Calculated properties

Task: estimate the OFR2 result for hexagonal CrCo3 in P63/mmc.
Answer: ρ_calc 9.22 g/cc and density of states at the Fermi level 0.55 per eV per atom

Task: estimate the DFT (r2SCAN) result for monoclinic CaGeSiO5 in C2/c.
Answer: modulus of rigidity 68.4 GPa and tensile modulus 179 GPa

Q: What does hybrid DFT (HSE06) give for triclinic K2MoTeF12 in P1?
A: The calculated smallest direct band-gap energy E_g,dir is 3.04 eV.

Q: What does DFT (r2SCAN) give for monoclinic Ni9Pd2B10 in C2/m?
A: The ΔH_f is -0.2 eV per atom.